First-principles data

According to DFT-r2SCAN, a Zn atom (bonded to 4 O; 2.41 Å from the defect) at an O vacancy (charge +2; the missing O was bonded to 1 In and 3 Zn; nearest metals In at 2.3 Å, Zn at 2.4 Å, Zn at 2.5 Å, Zn at 2.7 Å and Zn at 3.3 Å) in amorphous In-Zn oxide (In:Zn = 1:2) (remark: not checked against measurements; a learned potential made the glass; without the cell's charged background, about 0.2 eV higher per unit of positive charge; with the core hole its sign may differ) has an initial-state Zn 1s core-level shift (CLS) from the mean Zn binding energy in the defect-free film of -0.01 eV and a Zn 1s binding energy shift in the initial-state approximation, relative to the same atom without the defect of 0.33 eV. According to DFT-r2SCAN, a Zn atom (bonded to 4 O; 3.16 Å from the defect) at an O vacancy (charge 0; the missing O was bonded to 2 In and 1 Ga; nearest metals Ga at 1.5 Å, In at 1.8 Å, In at 2.4 Å, Zn at 3.2 Å and Zn at 3.2 Å) in amorphous InGaZnO₄ generated with a cooling rate of 3 K/ps (remark: not checked against measurements; a learned potential made the glass; with the core hole its sign may differ) has an initial-state Zn 1s core-level shift (CLS) from the mean Zn binding energy in the defect-free film of -0.04 eV and a Zn 1s binding energy shift in the initial-state approximation, relative to the same atom without the defect of -0.10 eV. According to DFT-r2SCAN, a Zn atom (bonded to 4 O; 3.03 Å from the defect) at an O vacancy (charge +2; the missing O was bonded to 2 Ga and 2 Zn; nearest metals Ga at 1.8 Å, Zn at 2.3 Å, Zn at 2.6 Å, Ga at 2.6 Å and Zn at 3.0 Å) in amorphous Ga-Zn-O with Ga:Zn = 2:1 (remark: not checked against measurements; a learned potential made the glass; includes a lasting rearrangement of the glass; without the cell's charged background, about 0.2 eV higher per unit of positive charge; with the core hole its sign may differ) has an initial-state Zn 1s core-level shift (CLS) from the mean Zn binding energy in the defect-free film of 0.94 eV and a Zn 1s binding energy shift in the initial-state approximation, relative to the same atom without the defect of 0.95 eV. At the DFT-r2SCAN level, a Zn atom (bonded to 5 O; 2.94 Å from the defect) at interstitial H (charge -1; as H on metal; nearest metals Ga at 1.8 Å, In at 1.8 Å, Zn at 2.9 Å, In at 3.0 Å and In at 3.3 Å) in amorphous indium gallium zinc oxide with an atomic ratio of In:Ga:Zn = 3:1:2 (remark: not checked against measurements; a learned potential made the glass; usually not the lowest form at this charge; without the cell's charged background, about 0.2 eV higher per unit of positive charge; with the core hole its sign may differ) shows an initial-state Zn 1s core-level shift (CLS) from the mean Zn binding energy in the defect-free film of -0.45 eV and a Zn 1s binding energy shift in the initial-state approximation, relative to the same atom without the defect of 0.02 eV. At the DFT-r2SCAN level, a Zn atom (bonded to 4 O; 3.49 Å from the defect) at an O vacancy holding two H (charge +2; as one H on metal and a hydroxyl; the missing O was bonded to 2 In and 2 Zn; nearest metals In at 2.0 Å, Zn at 2.5 Å, In at 2.8 Å, Zn at 3.1 Å and Zn at 3.5 Å) in amorphous In-Ga-Zn oxide (In:Ga:Zn = 1:1:2) (remark: not checked against measurements; a learned potential made the glass; without the cell's charged background, about 0.2 eV higher per unit of positive charge; with the core hole its sign may differ) shows an initial-state Zn 1s core-level shift (CLS) from the mean Zn binding energy in the defect-free film of 0.40 eV and a Zn 1s binding energy shift in the initial-state approximation, relative to the same atom without the defect of 0.11 eV. At the DFT-r2SCAN level, a Zn atom (bonded to 5 O; to 4 O without the defect; 3.47 Å from the defect) at an O vacancy (charge 0; the missing O was bonded to 4 In; nearest metals In at 1.7 Å, In at 1.9 Å, In at 2.1 Å, In at 2.6 Å and Zn at 3.2 Å) in amorphous In-Ga-Zn oxide (In:Ga:Zn = 5:1:3) (remark: not checked against measurements; a learned potential made the glass; it may ionize in a larger cell; with the core hole its sign may differ) shows an initial-state Zn 1s core-level shift (CLS) from the mean Zn binding energy in the defect-free film of 0.09 eV and a Zn 1s binding energy shift in the initial-state approximation, relative to the same atom without the defect of -0.16 eV. According to DFT-r2SCAN, a Zn atom (bonded to 4 O; 3.51 Å from the defect) at interstitial H (charge -1; as H on metal; nearest metals Zn at 1.7 Å, Zn at 1.7 Å, Zn at 2.5 Å, Zn at 2.7 Å and Zn at 2.8 Å) in amorphous In-Zn-O with In:Zn = 1:3 (remark: not checked against measurements; a learned potential made the glass; usually not the lowest form at this charge; without the cell's charged background, about 0.2 eV higher per unit of positive charge; with the core hole its sign may differ) has an initial-state Zn 1s core-level shift (CLS) from the mean Zn binding energy in the defect-free film of -0.83 eV and a Zn 1s binding energy shift in the initial-state approximation, relative to the same atom without the defect of -0.28 eV. At the DFT-r2SCAN level, a Zn atom (neighbours O at 1.87, 1.97, 1.99 and 2.00 Å; nearest metal Zn at 3.08 Å; 2.41 Å from the defect) at interstitial H (charge +1; as a hydroxyl; nearest metals Zn at 2.4 Å, In at 2.4 Å, Zn at 2.5 Å, Zn at 2.7 Å and Zn at 2.7 Å) in amorphous indium gallium zinc oxide with an atomic ratio of In:Ga:Zn = 1:3:2 (remark: not checked against measurements; a learned potential made the glass; without the cell's charged background, about 0.2 eV higher per unit of positive charge; with the core hole its sign may differ) shows an initial-state Zn 1s core-level shift (CLS) from the mean Zn binding energy in the defect-free film of 0.08 eV and a Zn 1s binding energy shift in the initial-state approximation, relative to the same atom without the defect of 0.60 eV.